Calculated properties

HSE06 gives a beryllium–vacancy defect pair (Be(Ga)–V(As)) in gallium monoarsenide (charge +1, spin 1/2, about Cs symmetry, nucleus: As with 4 Ga at 2.45 to 2.46 Å, 6.19 Å from the atom with the most spin) (remark: this charge is never the stable one) a quadrupole coupling eQVzz/h of ⁷⁵As of -3.90 MHz, a field-gradient asymmetry η of 0.71, a net spin on the atom (in its Voronoi cell) of 0.013 electrons, a net s spin on the atom (in its PAW sphere) of 0.001 electrons and a net p spin on the atom (in its PAW sphere) of 0.006 electrons.